Calculated properties

Pd2AgBa4O6Br2 in I4/mmm / r2SCAN+rVV10 / density ρ 6.66 g/cm^3 / E_compound − E_competing phases 81 meV atom⁻¹ / cohesive energy of the solid 4.67 eV/atom / DOS at EF 0.19 per eV per atom